1. amorphous AlN, reaction Al-N + H2O → Al-OH + H-N of one molecule with one Al-N bond, at one 1.87 Å bond picked as typical, with the attacked Al bonded to 4 N, and the leaving N to 3 Al at angles of 110° and 114° to the bond: PBE0-D3(BJ) on r2SCAN+rVV10 geometries (remark: the same calculation in r2SCAN+rVV10 missed its lab check on reaction energies; a learned potential made the glass; other bonds change too; the search is unsure in glasses with a metal; the molecule falls apart with no barrier; the attacked bond doesn't fully break) reaction energy (from the free gas and the empty glass, negative if favourable) -0.19 eV
2. H loss from SiH$_{2}$I$_{2}$* to give SiHI$_{2}$* and H* on the Si-terminated (210) facet of TiSi (axis convention b < c < a): r2SCAN+rVV10//rev-vdW-DF2 (remark: not checked against measurements; a bond is so stretched that an adsorbate may be little more than its pieces) reaction energy (each species adsorbed separately) -0.12 eV